DFT results

marcasite FeS2 in Pnnm, -1.6% uniaxial strain along [001] by PET-MAD-S 1.6+D3(BJ) (machine-learned potential) -> E_strain 3.107 meV/atom, longitudinal stress in uniaxial tension (+) or compression (−) -4.781 GPa
zincblende BeSe, under uniaxial strain of -3.6% in the [111] direction by PBE+D3(BJ) -> E_strain 11.70 meV/atom, longitudinal stress in uniaxial tension (+) or compression (−) -6.218 GPa
trigonal Cd3MgZn2O6 in P31m, trigonal, +1% uniaxial deformation along [11-20], cell otherwise fixed by DFT-PBEsol -> E_strain 0.625 meV/atom, longitudinal stress in uniaxial tension (+) or compression (−) 1.401 GPa
tetragonal YSc2N3 in P4/mmm, tetragonal, (100) plane strained biaxially by +0.75% by DFT-PBEsol -> E_strain 1.604 meV/atom, avg. in-plane stress (+ = tension) 3.201 GPa
tetragonal ordered BaHf0.5Zr0.5O3 in P4/mmm, tetragonal, (110) plane strained biaxially by -1.6% by SCAN -> E_strain 8.847 meV/atom, avg. in-plane stress (+ = tension) -5.934 GPa
orthorhombic NbTi3O8 in Immm, orthorhombic, (001) plane strained biaxially by -1% by PET-OMat-S (machine-learned potential) -> E_strain 3.730 meV/atom, avg. in-plane stress (+ = tension) -5.589 GPa
ferroelectric LiNbO3, (11-20) plane strained biaxially by +3% by PET-OMat-S (machine-learned potential) -> E_strain 12.00 meV/atom, avg. in-plane stress (+ = tension) 5.578 GPa
orthorhombic LiZrNbAg in Pmm2, orthorhombic, +2% biaxial strain parallel to (100), zero out-of-plane strain by DFT-r2SCAN (remark: doubtful) -> E_strain 8.026 meV/atom
tetragonal MnCoNi6 in P4/mmm, tetragonal, under uniaxial strain of -1% in the [001] direction by MEAM (force field) -> E_strain 0.476 meV/atom, longitudinal stress in uniaxial tension (+) or compression (−) -1.383 GPa
TaMoS2Se2 in P-6m2, -3% biaxial strain in the (0001) plane by PBE+D3(BJ) -> E_strain 28.03 meV/atom, avg. in-plane stress (+ = tension) -7.602 GPa
InS, two-dimensional crystal, uniaxial ε = +2.4% along the shortest lattice translation by DFT-PBEsol -> E_strain 3.105 meV/atom, in-plane uniaxial stress (+ tensile, − compressive) 1.338 N/m
orthorhombic ordered Ge0.5Si0.5O2 in Cmmm, orthorhombic, (001) plane strained biaxially by +2% by DFT-PBEsol -> E_strain 8.725 meV/atom, avg. in-plane stress (+ = tension) 7.959 GPa
tetragonal ordered AlP0.8As0.2 in I-4, tetragonal, under uniaxial strain of +1.2% in the [001] direction by PBE+D3(BJ) -> E_strain 0.769 meV/atom, longitudinal stress in uniaxial tension (+) or compression (−) 1.015 GPa
In4AsN3 in P-43m, +2.25% uniaxial strain along [111], other dimensions held by DFT-PBE -> E_strain 4.130 meV/atom, longitudinal stress in uniaxial tension (+) or compression (−) 3.438 GPa
rhombohedral Ti2VTa2C5 in R-3m, rhombohedral, (0001) plane strained biaxially by +0.75% by DFT-PBEsol -> E_strain 2.205 meV/atom, avg. in-plane stress (+ = tension) 4.581 GPa
monoclinic ordered In0.75Al0.25P in Cm, monoclinic, under uniaxial strain of -2.4% in the [001] direction by DFT-r2SCAN -> E_strain 4.484 meV/atom, longitudinal stress in uniaxial tension (+) or compression (−) -2.415 GPa
HfZrN2 in P-6m2, +2.4% biaxial strain in the (0001) plane by PET-OMAD-S (machine-learned potential) -> E_strain 21.47 meV/atom, avg. in-plane stress (+ = tension) 12.11 GPa
In2GeSiO7 in Cm, +3.6% biaxial strain in the (001) plane, other dimensions held by DFT-PBEsol -> E_strain 27.42 meV/atom, avg. in-plane stress (+ = tension) 9.707 GPa
orthorhombic NbTi3Si2Ge2 in Pmmm, orthorhombic, +0.75% [001]/[010] shear strain by MACE-MPA-0 (machine-learned potential) -> E_strain 0.045 meV/atom, shearing stress (τ) 0.123 GPa
GaAl2AsSb2 in P3m1, +2% biaxial strain in the (11-20) plane by DFT-PBE -> E_strain 7.230 meV/atom, avg. in-plane stress (+ = tension) 2.087 GPa
monoclinic GeSi2N4 in Pm, monoclinic, +3.38% [001]/[010] shear strain by PET-MAD-S 1.6 (machine-learned potential) -> E_strain 3.697 meV/atom, shearing stress (τ) 3.195 GPa
Ti2W2AlC3 in P3m1, +1% uniaxial strain along [0001] by PET-OMAD-S (machine-learned potential) -> E_strain 0.981 meV/atom, longitudinal stress in uniaxial tension (+) or compression (−) 2.720 GPa
orthorhombic SiO2 in Ima2, orthorhombic, under uniaxial strain of +1.5% in the [100] direction by Tersoff (force field) -> E_strain 0.540 meV/atom, longitudinal stress in uniaxial tension (+) or compression (−) 0.637 GPa
rhombohedral CoNi2Cu2 in R-3m, rhombohedral, (0001) plane strained biaxially by -1.5% by EAM (force field) -> E_strain 5.587 meV/atom, avg. in-plane stress (+ = tension) -5.469 GPa
Sr2HfSnO6 in I4/m, -3% uniaxial strain along [110], other dimensions held by DFT-PBE -> E_strain 11.43 meV/atom, longitudinal stress in uniaxial tension (+) or compression (−) -8.797 GPa
orthorhombic ordered Zr0.5Ti0.5O2 in Cmmm, orthorhombic, +1.6% biaxial strain parallel to (100), zero out-of-plane strain by PET-MAD-S 1.6 (machine-learned potential) -> E_strain 10.16 meV/atom, avg. in-plane stress (+ = tension) 8.486 GPa
tetragonal Pb3SnS4 in P4/mmm, tetragonal, +2.4% biaxial strain parallel to (110), zero out-of-plane strain by LAK -> E_strain 12.75 meV/atom, avg. in-plane stress (+ = tension) 2.867 GPa
Bi2RuFeO6 in R3, -3% uniaxial strain along [0001] by SevenNet-l3i5 (machine-learned potential) -> E_strain 2.314 meV/atom, longitudinal stress in uniaxial tension (+) or compression (−) -1.931 GPa
6H-SiC, under uniaxial strain of +1% in the [11-20] direction by MEAM (force field) -> E_strain 1.146 meV/atom, longitudinal stress in uniaxial tension (+) or compression (−) 3.532 GPa
trigonal Cs3Sb2Br9 in P-3m1, +2% uniaxial strain along [1-100] by DFT-PBE -> E_strain 0.508 meV/atom, longitudinal stress in uniaxial tension (+) or compression (−) 0.203 GPa
1T-HfS2, +2.4% biaxial strain parallel to (0001), zero out-of-plane strain by PBE+D3(BJ) -> E_strain 12.41 meV/atom, avg. in-plane stress (+ = tension) 3.793 GPa
orthorhombic ordered InP0.5As0.5 in Pmm2, orthorhombic, (001) plane strained biaxially by +1.5% by DFT-PBEsol -> E_strain 2.757 meV/atom, avg. in-plane stress (+ = tension) 1.093 GPa